[HSE06 hybrid DFT] KCrC4H4O10 (C2/m), neutral F at an interstitial site (F_i), 40-atom supercell: calculated largest gap near E_F = 2.222 eV, calculated gap between the highest occupied and lowest unoccupied levels = 2.222 eV, net spin magnetic moment per cell = 5 Bohr magnetons, highest spin moment of any atom = 2.590 Bohr magnetons
[DFT (PBEsol)] TlMnAlF6 (P312), neutral H at an interstitial site (H_i), 27-atom supercell: net spin magnetic moment per cell = 14 Bohr magnetons, highest spin moment of any atom = 4.353 Bohr magnetons